We ran r2SCAN with a full core hole on the mean spectrum of 8 random O atoms in amorphous 1:3:6 indium-gallium-zinc oxide (pristine structure from quench run 6, 1 eV line broadening, absolute energy scale set by the measured peak of ZnO) (remark: such values missed their lab check; a learned potential made the glass) and found that its oxygen K-edge photoabsorption onset (defined by σ reaching 0.25 Mb) is 532.30 eV, its O K-edge absorption centroid position in the 528–548 eV window is 538.57 eV and its O K-edge XAS peak position (only peak) is 534.8 eV. We ran hybrid DFT (HSE06) on the S-vacancy pair ($\mathrm{S_{N}}$–$\mathrm{V_{Ga}}$) in GaN (energetically preferred configuration in each charge state) (remark: not checked against measurements) and found that its defect relaxation volume in charge state -1 at E$_F$ = E$_{VBM}$ is 9.2 Å³, its charge-state -1 relaxation volume, Fermi level pinned to the conduction band edge is 3.1 Å³, its formation energy shift per percent of tensile biaxial (001) strain, q = -1, at E$_F$ = E$_V$ is -113 meV/%, its strain derivative of the defect formation energy for uniaxial stress along [100] (tensile strain positive), charge state -1, E$_F$ at the VBM, minimum over defect orientations is -55 meV/% and its maximum strain derivative of the defect formation energy over orientations, uniaxial tension along [100], charge state -1, Fermi level at the VBM is -13 meV/%. We ran LAK + Landauer transport on the Σ9 (110)/(-7-78)[1-10] asymmetric tilt grain boundary in bcc Ta (remark: the same calculation in r2SCAN missed its lab check; may depend on the cell's size) and found that its resistance-area product is 1.29 fΩ m², its average reflection probability R for electrons incident from the (110) grain is 67.7 %, its average reflection probability R for electrons incident from the (-7-78) grain is 67.8 % and its Landauer conductance per unit area is 0.5257 ×10¹⁵ S/m². When an intermediate in the gas-phase exchange of ligands between Ta(CH$_3$O)$_5$ and SiH$_2$Cl$_2$ to give Ta(CH$_3$O)$_4$Cl and SiH$_2$ClOCH$_3$ (singlet state, after bond formation but before bond cleavage) is calculated with ωB97M-V//ωB97X-D3(BJ) (remark: not checked against measurements), the enthalpy relative to the separated reactants at 298 K is -43.3 kJ mol⁻¹. We ran ωB97M-V/SMD//B3LYP-D4 on the aqueous cleavage of the Si-O bond of Si(OH)3-OGe(OH)3 (a cluster model of SiGe's oxide) by HO2⁻ (keeping its O-O bond) (3 added explicit waters, c(etchant) = 1 mol/L, along the associative path) (remark: this method missed its lab check) and found that its maximum Gibbs energy rise from the reactants or any minimum to a later transition state at 25 °C is 54.8 kJ mol⁻¹, its log10 k (Eyring, per bond, k in s⁻¹, 25 °C, 1 M etchant) is 3.2 and its log_10 of the per-bond second-order Eyring rate constant (M⁻¹ s⁻¹) at 25 °C in the dilute limit is 6.4. We ran HISS on a Ga vacancy near the interface of pseudomorphic Al0.5Ga0.5N on GaN(0001) (3.5 Å into the Al0.5Ga0.5N from interface 2, the N face, (000-1), of GaN against Al0.5Ga0.5N, at a site bonded to 4 N) (remark: one site in one model; the defect moves or rebonds away from this site; a broken-symmetry spin state; the same calculation in HSE06 missed its lab check) and found that its effective correlation energy U for defect charge q = +2 is -1.25 eV and its effective correlation energy U for defect charge q = +1 is 1.30 eV. When an O atom (bonded to 1 In and 2 Ga; 2.45 Å from the defect) at an O vacancy (charge +2; the missing O was bonded to 2 In and 1 Ga; nearest metals In at 2.3 Å, Ga at 2.7 Å, In at 2.8 Å, Ga at 3.1 Å and Ga at 3.3 Å) in amorphous In-Ga-Zn oxide (In:Ga:Zn = 1:4:1) is calculated with HSE06 on r2SCAN geometries (remark: such values missed their lab check; a learned potential made the glass), the ¹⁷O quadrupolar coupling constant C_Q is 6.35 MHz. We ran DFT (r2SCAN) on the Sn-K pair ($\mathrm{Sn_{Si}}$–$\mathrm{K_{i}}$) in low quartz (SiO$_2$) (charge state +1) and found that its q$_{Bader}$(O) for one atom 1.6 Å from the defect center is -1.45 e, its q$_{Bader}$(O) for one atom 1.8 Å from the defect center is -1.45 e, its q$_{Bader}$(O) for one atom 2.3 Å from the defect center is -1.42 e, its q$_{Bader}$(Si) for one atom 2.7 Å from the defect center is 3.22 e, its mean Bader charge on 3 O atoms at 3.1 Å from the defect centre is -1.62 e and its q$_{Bader}$(O) for one atom 3.4 Å from the defect center is -1.61 e. We ran r2SCAN+rVV10 on the reaction H2(g) + Cl* → H* + HCl(g) (exchange with a surface group; the molecule's H atom bonds to the surface group's Cl atom, and the rest of the molecule stays on the surface) at a surface Ga atom on otherwise clean GaP(001) 2×4 surface with mixed dimers (H adsorbed on a neighboring P atom, simulation cell of 2.36 nm²) (remark: its k-points omit Γ, so the gap may be too wide) and found that its slab HOMO energy vs. vacuum before reaction is -5.23 eV, its lowest unoccupied orbital energy of the unreacted slab on the vacuum scale is -3.75 eV, its vacuum-aligned highest occupied eigenvalue of the slab in the final state without any gas-phase product is -4.92 eV and its slab LUMO energy relative to vacuum after the reaction step (any gaseous product removed) is -3.44 eV. We ran detailed balance with unit sticking on r2SCAN+rVV10//rev-vdW-DF2 on IrO$_2$ on Ir(100) (remark: the same calculation in rev-vdW-DF2 missed its lab check on binding energies) and found that its base-10 logarithm of the desorption rate constant in s⁻¹ at 200 °C is -39.4, its base-10 logarithm of the desorption rate constant in s⁻¹ at 300 °C is -29.4 and its base-10 logarithm of the desorption rate constant in s⁻¹ at 400 °C is -22.4. When the reaction Al(N(CH3)2)Cl2* → AlCl2* + N(CH3)2* on Al-terminated Ni2Al3(10-11) is calculated with harmonic transition-state theory on rev-vdW-DF2 (remark: this method missed its lab check on barriers), the log10 k$_{fwd}$ (s⁻¹) at 200 °C is 3.4, the log10 k$_{fwd}$ (s⁻¹) at 300 °C is 5.2, the log10 k$_{fwd}$ (s⁻¹) at 400 °C is 6.5, the log10 of the backward rate constant in site⁻¹ s⁻¹ at 300 °C and unit coverages is 7.6 and the log10 of the reaction probability per gas-surface collision at 300 °C is 0.0. We ran DFT (r2SCAN) on P substituting for S in zinc-blende ZnS (F-43m) (charge +3, C1 symmetry, local vibrational mode: the highest of 4 found about its light atoms, mainly a stretch of S-P) (remark: the defect has a further local mode, which wasn't calculated; the cell may be too small) and found that its ω$_{harm}$ is 438 1/cm, its vibrational wavenumber in the harmonic approximation using a cell with 64 sites and a single k point is 437 1/cm and its harmonic LVM frequency with S-34 replacing one S-32 atom located 2.17 Å from the defect's P atom is 434 1/cm. We ran DFT (r2SCAN) on the Be-S pair ($\mathrm{Be_{C}}$–$\mathrm{S_{C}}$) in cubic C (Fd-3m) (energetically preferred configuration in each charge state) (remark: one charge would lose its carrier to a band) and found that its (−/0) acceptor level above the valence band is 4.36 eV, its dε(0/-1)/dP, referenced to the VBM is 7 meV/GPa and its pressure coefficient of the depth of the (0/-1) charge transition level below the conduction band edge is -2 meV/GPa. We ran HISS on interstitial N atom in the vicinity of the a-Al$_2$O$_3$/a-InGaZn$_4$O$_7$ interface (1.7 Å past interface 1 into the amorphous InGaZn$_4$O$_7$, for q = +3 bound to 1 Al + 2 O, for q = -1 bound to 1 O + 3 Zn) (remark: one site in one model; shallow levels aren't counted; a more oxidized form may be more stable; its depth differs with its charge) and found that its thermodynamically stable charge state with E$_F$ at the valence band maximum of amorphous InGaZn$_4$O$_7$ is 3 e and its most stable charge state when E$_F$ lies at the CBM of a-InGaZn$_4$O$_7$ is -1 e. We ran RPBE//rev-vdW-DF2 on Cl loss from SiH$_2$Cl$_2$* to give SiH$_2$Cl* and Cl* on the Si-terminated (110) facet of Mo$_3$Si already carrying 5.9 I adatoms per nm² (slab area 1.35 × 10⁻¹⁴ cm² per cell) (remark: the saddle has no imaginary mode on a rigid slab; the layer rearranges into a higher form than its reference, and a lower one may exist; DFT didn't follow the whole path) and found that its reverse E$_a$ relative to isolated adsorbed products is 0.56 eV. When the product complex of the gas-phase ligand exchange Al(CH3CH(CH3)O)(CH3)2 + Ga(CH3)3 → Al(CH3)3 + Ga(CH3CH(CH3)O)(CH3)2 (2S+1 = 1) is calculated with ωB97X-D3(BJ), the entropy with respect to the infinitely separated reactants (298 K, 1 bar) is -212.0 J/(mol K), the r_Al–Ga (extra reactant–reactant bond) is 2.72 angstrom, the Mayer bond order for the additional inter-reactant Al-Ga bond is 0.12 and the sum of Hirshfeld atomic charges Σq over the fragment from reactant 1 is -0.05 e.